r2SCAN+DMFT at 600 K with a fixed double counting, paramagnetic predicts that TiW3 (Immm) has a paramagnet's gap by DMFT of 0.0 eV, a mass enhancement by DMFT of 1.05, an electronic heat capacity coefficient γ by DMFT, per formula unit of 7.1 mJ/(mol K²), a largest instantaneous local moment along one axis by DMFT of 1.56 μB and a paramagnet's largest lasting local moment along one axis by DMFT of 0.10 μB.
DFT (LDA) predicts that the Y3FeNi (20-1) surface (C2/m) (no spin) has a work function of 2.8 eV.
DFT-r2SCAN predicts that Co12Rh3Pt (Im-3m) has a shear modulus of 100 GPa and a Young's modulus of 260 GPa.
DFT-r2SCAN gives Mn4IrPd3 (P4mm) a net moment of 0.0 μB/atom.
DFT-r2SCAN gives Ge3SiO8 (Cmmm) a bulk modulus of 266 GPa.
DFT-r2SCAN predicts that YFeScCrN4 (Cmmm) has a net moment of 0.1 μB/atom.
DFT-r2SCAN predicts that barium monoferrite (R-3m) has a net moment of 0.0 μB/atom.
DFT-r2SCAN predicts that Ru2Nb2O5 (P2_1/m) has a volume of 14 Å³/atom.
DFT-HSE06 predicts that calcium metavanadate (Pbcn) has a calculated least direct gap of 3.89 eV.
DFT-HSE06 predicts that MgTiO2 (P-1) has a Young's modulus in HSE06 of 301 GPa, a shear modulus in HSE06 of 127 GPa and a bulk modulus of 161 GPa.
RPBE against the same mixture relaxed again predicts that ZrNb2Fe4Co (R3m) (compare: mixture) has an energy in RPBE above the mixture of its competing phases of 5 meV per atom.
DFT-HSE06 gives Sr12Pb4Po3Te13 (R-3m) a calculated band gap of 1.1 eV.
DFT-r2SCAN predicts that NiPd3Au6 (C2/m) (remark: the magnetic order is undecided) has a largest atomic moment of 0.97 μB, a magnetisation of 0.00 T, a size of the spin polarisation at Fermi level of 0.00 % and a lead of parallel spins over the best other order of -2.4 meV per magnetic atom.
DFT-r2SCAN gives Co4Ni3Rh9Al8 (Pmma) (remark: the magnetic order is undecided) a net moment of 0.4 μB/atom.
DFT-r2SCAN predicts that Lu2Co15Ru2 (R-3m) has a volume of 13 Å³/atom.
DFT-r2SCAN predicts that the (11-20) surface of wurtzite CdTe (P63mc) has a surface energy of 0.2 J/m2.
r2SCAN+rVV10 predicts that Sc3AsSe6 (P1) has an energy of formation of -1.5 eV/atom.
r2SCAN+rVV10 gives Y2GaP3 (Imm2) a density of 4.28 g/cm³, an energy above competing phases of 33 meV/atom, a cohesive energy of 5.12 eV/atom and a states at Fermi level of 0.06 per eV per atom.
DFT-r2SCAN gives the MgSc2ON2 (101) surface (P2_1/m) an ionization energy of 4.0 eV.
r2SCAN+rVV10 predicts that Cd33Br64 (R-3) has a volume of 27 Å³/atom.
r2SCAN+U gives NiScRhO5 (Cc) a density of 5.44 g/cm³ and an energy above competing phases of 100 meV/atom.
DFT-r2SCAN gives PrZn3WN5 (Pna21) an energy of formation of -0.6 eV/atom.
DFT-r2SCAN predicts that CaTa2Ni4 (P4/mmm) has an energy of formation of -0.2 eV/atom.
DFT-r2SCAN predicts that BaIn2ZrSe6 (P-1) has a volume of 31 Å³/atom.
AFQMC on cohesion (with the RPA's size correction) predicts that CdZn3O4 (I-42m) has a cohesive energy by AFQMC of 3.59 eV per atom and a share of the cohesive energy that comes from correlation of 43 %.
DFT-r2SCAN gives Sc3VCr2CH (Fd-3m) a volume of 15 Å³/atom.
DFT-r2SCAN predicts that Fe3Ge (P6_3/mmc) has a bulk modulus of 158 GPa.
DFT-r2SCAN predicts that Ba3Cr2S7 (P2_1/m) has a volume of 27 Å³/atom.
r2SCAN+U gives MnV4O5 (R-3m) a shear modulus of 94 GPa and a Young's modulus of 240 GPa.
r2SCAN with spin-orbit coupling in second variation predicts that Mn4AsPo2 (I4/mmm) has an orbital moment of the most magnetic atom in r2SCAN of 0.048 μB.
DFT-HSE06 predicts that Zn2Ge5(NH2)4S10 (I-4) has a volume of 31 Å³/atom.
DFT-r2SCAN predicts that Na9Ni7Al12O36 (C2/m) has a shear modulus of 57 GPa and a Young's modulus of 142 GPa.